cubic lanthanum aluminum oxide, -0.75% biaxial strain in the (001) plane; PET-MAD-S 1.6 (machine-learned potential); energy relative to the unstrained cell 1.459 meV/atom; mean in-plane stress, positive in tension -2.955 GPa
CoCuSi2 in Pmn21, -0.75% biaxial strain in the (100) plane; PBE; lattice constant a 3.449 Å; lattice constant b 5.134 Å; lattice constant c 5.619 Å; density 5.962 g/cm³; mean distance to the nearest neighbour 2.288 Å; shortest distance from Cu to its first shell of neighbours 2.274 Å
CuAsPCl in P3m1; MACE-MPA-0+D3(BJ) (machine-learned potential); lowest optical phonon at the zone centre (negative if imaginary) 32.63 cm⁻¹
Cr2AlB2 in Cmmm; r2SCAN+rVV10; density of states within about 0.2 eV of the Fermi level 0.483 states/eV per atom